Calculated properties

YTaN2 (Pnma), (014) surface / DFT-r2SCAN / E_vac − EF 3.48 eV
Cs2LaTh5O11N (Pm) / DFT-HSE06 / density ρ 8.36 g/cm³
Ta4Ir5Ga (C2/m, #12) / DFT (LDA) / net magnetization 0.00 μ_B/atom
NiCuBi2 (P-3m1, #164) / DFT-r2SCAN / net magnetization 0.00 μ_B/atom
PbBe4Hf4Te4 (C2/m, #12) / r2SCAN+rVV10 / V/N 21.2 Å^3/atom
BaSi2O5 (Pnma, #62) / a learned potential, on slabs that it relaxed and DFT didn't / area-weighted surface energy of the Wulff shape (MLIP-relaxed slabs, no DFT relaxation) 0.91 J/m2 / Wulff area fraction of the main facet family from slabs relaxed with a machine-learning potential but not with DFT 42 % / equilibrium morphology flatness from MLFF-optimised slabs without DFT re-optimisation 1.32 / elongation of the Wulff construction from slabs optimized with a machine learning interatomic potential but not with DFT 1.73 / equilibrium morphology sphericity (slabs optimised by ML potential, not by DFT) 0.83
LiCuMgSnS4 (Pc, #7) / DFT-r2SCAN / shear elastic modulus 21 GPa / Young's modulus 56 GPa
TaSe3 (P2_1/m, #11) / r2SCAN+rVV10 / formation energy from the elements -0.76 eV per atom
NiPd2Te2 (C2, #5), (112) slab, no spin / DFT-r2SCAN / specific surface energy 0.60 J/m2
Cr2ZrTe4 (P2_1/m, #11) / r2SCAN+rVV10 / site magnetic moment (max.) 3.62 μ_B / net magnetization 0.00 T / absolute DOS spin polarization at EF 0.00 % / energy advantage of parallel spin alignment over the best alternative arrangement -5 meV per magnetic atom
TbIr3B2 (P6/mmm), (10-11) surface / DFT-r2SCAN / E_vac − EF 4.19 eV
Bi2Te3 (R-3m, #166), Vac(Bi)⁰ / r2SCAN+rVV10 / net moment change per monovacancy (ΔM_vac) 0.00 μ_B
CaZrSb (P4/nmm) / r2SCAN+rVV10 / formation energy from the elements -0.93 eV per atom
La3Pt3Bi4 (I-43d) / DFT-r2SCAN / Ead of H using r²SCAN -0.31 eV / r2SCAN-calculated adsorption energy E_ads for CO -1.34 eV / ΔE(H*) − ΔE(CO*) computed with r2SCAN 1.03 eV
Ag2HgGeTeS3 (Cm, #8) / r2SCAN+rVV10 / shear elastic modulus 15 GPa / Young's modulus 40 GPa
MgSc8SiS10 (P-1), interstitial He / DFT-r2SCAN / binding energy Eb of one inserted He atom -0.39 eV / relaxation volume of one He interstitial 4.0 Å³ / M_tot(host cell + one He atom) − M_tot(host cell) 0.00 μ_B
CuInMo2O8 (C2/m, #12) / DFT-HSE06 / calculated band-gap energy (incl. SOC) 3.61 eV
MnSn5O12 (Pmmm, #47) / r2SCAN+rVV10 / mass loss as O2 in the first decomposition step 0.8 %
Ni5Al4As2 (P-3m1, #164) / DFT-r2SCAN / density ρ 5.89 g/cm³ / decomposition energy (negative if stable) 76 meV/atom / cohesive energy per atom 4.43 eV per atom / total density of states (TDOS) at EF 0.39 per eV per atom
TiNbN2 (R-3m, #166) / DFT-r2SCAN / shear elastic modulus 169 GPa / Young's modulus 429 GPa
Pt3In5 (C2/m, #12) / DFT-r2SCAN / shear elastic modulus 35 GPa / Young's modulus 96 GPa
ScAlN2 (R-3m) / DFT-HSE06 / calculated band gap 1.91 eV
NiRu3Os6Cu6Zn2H2 (P3m1, #156) / DFT-r2SCAN / density ρ 13.89 g/cm³ / decomposition energy (negative if stable) 84 meV/atom / cohesive energy per atom 5.12 eV per atom / total density of states (TDOS) at EF 0.48 per eV per atom
Sn2S3 (R-3), orbitals: S Sn / r2SCAN+rVV10 / relative S-p weight at the conduction band edge of the isolated layer 45 % / monolayer CBM Sn(s) fraction 29 % / relative Sn-p weight at the conduction band edge of the isolated layer 18 %